First-principles data

crystal, symmetry, functional, colour CIELAB (L*), colour CIELAB (a*), colour CIELAB (b*), colour CIELAB (C*)
La4SbP2O, "Cmcm, orthorhombic", r2SCAN+rVV10, 64, 0.00, -1, 1